DFT results

At the r²SCAN level, CdHCl in P21/c, #14 shows an average QTAIM atomic volume of Cd of 25.7 Å³, an average QTAIM atomic volume of H of 8.7 Å³ and an average QTAIM atomic volume of Cl of 28.4 Å³. At the r²SCAN+rVV10 level, CsBiS2 in R-3m, #166 shows an in-plane (ab) hole effective mass of 0.90 m₀ and a hole effective mass along the c axis of 1.8 m₀. At the r²SCAN+rVV10 level, La3GaO in Pm-3m, #221 (remark: metallic, and in good metals electrons carry most of the heat) shows a r²SCAN Wiedemann-Franz electronic thermal conductivity κ_el at 300 K of 26 W/(m K), a ratio of bulk modulus to shear modulus of 1.86, a longitudinal elastic wave velocity (v_l) of 4.38 km/s, a speed of sound (transverse waves) of 2.45 km/s, an average sound velocity of 2.73 km/s, a T_D of 278 K and a minimum phonon thermal conductivity of 0.61 W/(m K). At the r²SCAN level, Sr2PtZn4Ge3 in P-4m2, #115 shows a 4p-projected electron count per Ge site in the occupied bands of 4.0 and a DOS-weighted average of E − E_F over occupied Ge 4p states of -2.80 eV. According to r²SCAN+U, Na9FeMo6O24 in R-3 has a spin splitting between the valence band edges of 0.23 eV and a conduction band edge splitting ΔE_c between spin channels of 1.38 eV. At the r²SCAN level, TaZn8 in I4/mmm, #139 (remark: metallic, and in good metals electrons carry most of the heat) shows a ratio of bulk modulus to shear modulus of 2.35, a longitudinal elastic wave velocity (v_l) of 4.45 km/s, a speed of sound (transverse waves) of 2.32 km/s, an average sound velocity of 2.59 km/s, a T_D of 317 K and a minimum phonon thermal conductivity of 0.85 W/(m K). At the r²SCAN level, ScSnNbO6 in P42nm, #102 shows an EFG V_zz (Sc) of 2.49 ×10²¹ V/m², an asymmetry parameter of the electric field gradient at Sc of 0.26, a Sc quadrupolar coupling constant C_Q (absolute value) of 13.2 MHz, a frequency of the uppermost Sc NQR line of 2.82 MHz, an EFG V_zz (Sn) of -4.42 ×10²¹ V/m² and an asymmetry parameter of the electric field gradient at Sn of 0.00. According to r²SCAN, ZrTa2 in P63/mmc, #194 has a wavelength of the dip in reflectivity of 700 nm and a reflectance R(λ_dip) of 57 %. At the r²SCAN+rVV10 level, BaAu2SnSe4 in C2221 shows a 5p-projected electron count per Ba site in the occupied bands of 6.0, a barium 5p band centre (filled states only, valence band top at zero) of -13.21 eV, a 5d-projected electron count per Au site in the occupied bands of 9.6, a gold 5d band centre (filled states only, valence band top at zero) of -3.46 eV, a 5s-projected electron count per Sn site in the occupied bands of 1.3 and a tin 5s band centre (filled states only, valence band top at zero) of -8.30 eV. At the r²SCAN level, CeTcPH in P4/nmm, #129 shows a ρλ along the worst axis of 38.7 ×10⁻¹⁶ Ω m² and a spin polarisation of the current of -32 %. At the r²SCAN+U level, InMoOF2 in P4/mmm, #123 shows an in-plane (ab) hole effective mass of 1.5 m₀ and a hole effective mass along the c axis of 0.96 m₀. According to r²SCAN+rVV10 shifted to the HSE06 gap, TmPaS4 in P2/m (remark: 4f levels left out) has a calculated absorption onset energy minus bandgap of 0.32 eV, a direct-transition absorption onset at α = 10 × 10⁴ cm⁻¹ of 3.04 eV, a coefficient of direct absorption for 589 nm light of 0.00 per μm and an ideal PCE at 0.5 μm absorber thickness (direct transitions only) of 7.7 %. According to r²SCAN+rVV10, YCuMnTe3 in Cmcm, #63 has an elastic stiffness C11 of 103 GPa, an elastic stiffness C12 of 9.5 GPa, an elastic stiffness C13 of 0.0 GPa, an elastic stiffness C22 of 27.2 GPa, an elastic stiffness C23 of 11.0 GPa and an elastic stiffness C33 of 79.1 GPa. According to r²SCAN, Zn5Ga6 in C2/m, #12 has a Zn–Ga nearest-neighbor distance of 2.54 Å. According to r²SCAN, Tm(SeO3)Cl in Pnma has a ratio of bulk modulus to shear modulus of 1.91, a longitudinal elastic wave velocity (v_l) of 3.96 km/s, a speed of sound (transverse waves) of 2.20 km/s, an average sound velocity of 2.45 km/s, a T_D of 279 K and a minimum phonon thermal conductivity of 0.68 W/(m K). According to r²SCAN shifted to the HSE06 gap, KLiCd3O4 in Cm, #8 has a calculated absorption onset energy minus bandgap of 0.03 eV, a direct-transition absorption onset at α = 10 × 10⁴ cm⁻¹ of 2.76 eV, a coefficient of direct absorption for 589 nm light of 1.9 per μm and an ideal PCE at 0.5 μm absorber thickness (direct transitions only) of 20.8 %.